{"compound": "ZrO2", "space_group": "C2/m", "method": "DFT-r2SCAN", "formation energy from the elements [eV per atom]": -3.7, "measured": "ZrO2 (phase not stated): formation enthalpy = -1095 kJ/mol, or -3.782 eV/atom (298 K)"}
{"compound": "Ca3Zn2As4", "space_group": "C2/m", "method": "DFT-r2SCAN", "formation energy from the elements [eV per atom]": -1.0}
{"compound": "Mo2TaSe2Te4", "space_group": "P3m1", "method": "DFT (LDA)", "remark": "doubtful: it includes the strain energy of another functional's geometry", "formation energy from the elements [eV per atom]": -0.5}
{"compound": "TaFeNi2", "space_group": "P4/mmm", "method": "DFT-r2SCAN", "formation energy from the elements [eV per atom]": -0.1}
{"compound": "CrPS2", "space_group": "C2/m", "method": "DFT-r2SCAN", "formation energy from the elements [eV per atom]": -0.3}
{"compound": "BaZnSb2", "space_group": "P4/nmm", "method": "DFT-r2SCAN", "formation energy from the elements [eV per atom]": -0.7}
{"compound": "AlRhH6", "space_group": "R-3m", "method": "MS0", "formation energy from the elements [eV per atom]": 0.2}
{"compound": "V2InO6", "space_group": "C2/m", "method": "TM", "remark": "doubtful: it includes the strain energy of another functional's geometry", "formation energy from the elements [eV per atom]": -2.2}
{"compound": "BiTe2Cl4", "space_group": "P-1", "method": "r²SCAN+D3(BJ)", "formation energy from the elements [eV per atom]": -0.8}
{"compound": "Pd3Ag2Sn", "space_group": "Cmmm", "method": "DFT (LDA)", "remark": "doubtful: it includes the strain energy of another functional's geometry", "formation energy from the elements [eV per atom]": -0.3}
{"compound": "Pd5AgP", "space_group": "P4/mmm", "method": "PET-OMat-S (machine-learned potential)", "formation energy from the elements [eV per atom]": -0.3}
{"compound": "SrPb4Se4S", "space_group": "Immm", "method": "DFT-HSE06", "formation energy from the elements [eV per atom]": -0.9}
{"compound": "C4I2F6Te", "space_group": "C2/c", "method": "r²SCAN+D3(BJ)", "formation energy from the elements [eV per atom]": -0.8}
{"compound": "Rh3Ga", "space_group": "I4/mmm", "method": "DFT-r2SCAN", "formation energy from the elements [eV per atom]": -0.4}
{"compound": "BaLaS2F", "space_group": "P4/nmm", "method": "PET-MAD-S 1.6+D3(BJ) (machine-learned potential)", "formation energy from the elements [eV per atom]": -3.1}
{"compound": "CSe2", "space_group": "Pa-3", "method": "LAK", "remark": "doubtful: it includes the strain energy of another functional's geometry", "formation energy from the elements [eV per atom]": 0.6}